Calculated properties

crystal & case & functional & remark & decadic logarithm of the reactive sticking coefficient at 300 °C in the absence of blocking by the layer \\
\hline
the reaction MoH2Cp2* → MoHCp2* + H* on Mo(110) precovered with 11.4 H per nm² & 1.75 nm² cell & harmonic transition-state theory on rev-vdW-DF2 & this method missed its lab check on clean surfaces' barriers; may be too fast, as any rise to the separated fragments isn't counted & 0.0 \\
the reaction Ru(C2H5)Cp(CO)2* → Ru(C2H4)Cp(CO)2* + H* on Ru(0001) precovered with 3.1 C2H5 per nm² & 1.59 nm² cell & harmonic transition-state theory on RPBE//rev-vdW-DF2 & the barrier may be too high, as the path starts above the reactants' lowest state; may be too fast, as any rise to the separated fragments isn't counted & -19.3 \\
H$_{2}$O* dissociation to OH* + H* on O/Rh(111) with 7.9 O atoms/nm² & 1.01 nm² cell & harmonic transition-state theory on RPBE//rev-vdW-DF2 & the barrier may be too high, as the path starts above the reactants' lowest state; the layer rearranges into a higher form than its reference, and a lower one may exist; the search may have missed a lower arrangement of the layer & -20.7 \\